Simulation summary

## amorphous InGaZnO4, O atom (bonded to 2 In, 1 Ga and 1 Zn; to 1 In, 1 Ga and 1 Zn without the defect; 3.60 Å from the defect) at an O vacancy holding one H (charge +1; as H on metal; the missing O was bonded to 1 In, 1 Ga and 2 Zn; nearest metals Ga at 2.0 Å, Zn at 2.2 Å, Zn at 2.4 Å, In at 3.0 Å and Ga at 3.1 Å)
HSE06 on r2SCAN geometries results
remark: such values missed their lab check; a learned potential made the glass; the sign means little, as η is near 1
quadrupole coupling C_Q of ¹⁷O: -2.76 MHz

## densified SiO2 glass, one HF molecule
rev-vdW-DF2 on r2SCAN+rVV10 geometries results
remark: not checked against measurements; the glass is a bond-switching model
solution energy at the lowest site (from the free gas, negative if bound, median over 5 cells): -0.35 eV

## 0.5 ML O(3-fold hollow)/Mo(110)-(2×1), O atom (in C8H8O2Ru; bonded to C, and to 2 Mo of the surface) of reacted tricarbonyl(1,3-cyclohexadiene)ruthenium (split into C8H8O2Ru (on Mo and O) and CO (on Mo)), surface coverage 0.89 nm⁻²
RPBE ΔSCF on r2SCAN+rVV10 geometries results
remark: its lab check passed, but had no case like this; other products may be lower
core-level O 1s binding energy (from the Fermi level, calibrated to one measured line): 531.70 eV

## Si(100)(2×1)-F, one F atop each dimer atom, etch step (*Si)SiF3 → *SiF + SiF2(g) (SiF2 leaving; once the site has reacted with 2 F2; Ge in place of one of the site's Si neighbours), lateral cell area of 1.18 nm²
transition-state theory on ωB97M-V//r2SCAN+rVV10 results
remark: r2SCAN+rVV10 missed its lab check on barriers; the products lie above the transition state
log10 of the rate constant of crossing the barrier in s⁻¹ (25 °C): -23.5
log10 of the rate constant of crossing the barrier in s⁻¹ (250 °C): -7.8
log10 of the rate constant of crossing the barrier in s⁻¹ (600 °C): 0.6

## β-Si3N4(0001) with 6.0 NH2 and 6.0 NH per nm², etch step (*N)2(*NH)GeF + HCl(g) → (*N)2GeClF···*NH2 (HCl adding across the Ge-N back bond (to *NH); Ge in place of the reacting Si atom), 1.50 nm² cell
r2SCAN+rVV10 results
remark: charges from the smooth valence density
total Bader charge of the atoms that came from the gas (with the products adsorbed): -0.16 e

## Ru in P63/mmc, Al on Ru's site at the basal ⟨a⟩ edge dislocation, Burgers vector 1/3⟨11-20⟩, line along ⟨1-100⟩, glide plane (0001), one defect per 9.3 Å of line
r2SCAN on PBEsol geometries results
remark: this method missed its lab check in other metals
binding energy to the dislocation (positive if they attract): 1.03 eV

## individual Cu adatom on a bare (-111)-oriented monoclinic HfO2 substrate
transition-state theory on r2SCAN+rVV10 results
remark: this method missed its lab check on barriers; the search for paths was incomplete; a lower route may have been missed
rate per path of hopping in the easiest direction (25 °C): 0.88 s⁻¹
rate per path of hopping in the easiest direction (100 °C): 330 s⁻¹
rate per path of hopping in the easiest direction (250 °C): 300000 s⁻¹
rate per path of hopping in the easiest direction (400 °C): 1.3e+07 s⁻¹

## clean TiN(100), reaction MoO2Cl2 → MoO2Cl2* (between the inhibitors) at a full inhibitor layer of 1-hexyne (bound by BuCCH → C6H9* + ½ H2; 5.6 per nm²), less one molecule per cell,, 1.78 nm² supercell, gas pressure 10 Pa
transition-state theory on optB88-vdW//r2SCAN+rVV10 results
remark: not checked against measurements; from a constrained structure, not a true saddle; the top may be a constrained point on the way into the layer; with estimated vibrations
Arrhenius activation energy of the reaction from the adsorbed state (400 °C): 0.42 eV
log10 of the rate constant of the reaction from the adsorbed state in s⁻¹ (400 °C): 9.0
log10 of the reverse rate constant in s⁻¹ (400 °C): -14.4
log10 of the reaction probability per collision (400 °C): -2.7

## Al2O3 film on a cation-terminated (001) In0.5Ga0.5As substrate, O atom (bonded to 3 Al at 1.77 to 2.12 Å; 2.8 Å from the defect's centre; 2.7 Å into the amorphous Al2O3 from the interface) at an O vacancy (charge 0; 3.3 Å into the amorphous Al2O3 from the interface) in a stack
r2SCAN ΔSCF on HSE06 geometries results
remark: atoms' shifts narrowly missed their lab check; one small model of the interface; the alloy is an ordered stand-in
core-level O 1s binding-energy shift (relative to the mean line inside the amorphous Al2O3 without the defect): -0.92 eV

## F/Al(110) with 8.9 F atoms nm⁻² adsorbed on the originally clean surface, reaction HF(g) → F(surface) + 1/2 H2(g), lateral cell area of 0.90 nm²
rev-vdW-DF2//r2SCAN+rVV10 results
remark: r2SCAN+rVV10 missed its lab check; a rebuilt layer, which a real surface needn't reach
mean reaction energy (from zero up to this coverage): -1.84 eV